First-principles data

Within PBE+D3(BJ), trigonal Ge4S7Se in No. 156 (+3% (0001) biaxial strain) is found to have a cell parameter a of 3.537 Å, a lattice constant c of 22.50 Å, a ρ of 4.046 g/cm3, a mean distance to the closest neighbouring atom of 2.464 Å, a shortest center-to-vertex distance in the S coordination polyhedron of 2.455 Å and a longest S bond length in the first coordination shell of 2.460 Å. orthorhombic ReMn3Ru2Si3 in No. 38 was studied in GGA-PBE, where its cell parameter a equals 3.117 Å, its cell length b equals 11.66 Å and its lattice constant c equals 6.693 Å. In experiments on MgTe (P63mc), a = 4.53, c = 7.36 Å (wurtzite (B4)) and the density is 3.85 g/cm³ (wurtzite). wurtzite magnesium telluride was studied in GGA-PBEsol, where its cell parameter a equals 4.559 Å, its lattice constant c equals 7.408 Å, its ρ equals 3.784 g/cm3 and its mean distance to the closest neighbouring atom equals 2.786 Å. Within PBE+D3(BJ), HfZrS2Se2 in P-3m1 is found to have a cell parameter a of 3.667 Å, a lattice constant c of 11.82 Å, a ρ of 5.933 g/cm3, a mean distance to the closest neighbouring atom of 2.611 Å, a shortest center-to-vertex distance in the S coordination polyhedron of 2.551 Å and a longest S bond length in the first coordination shell of 2.551 Å.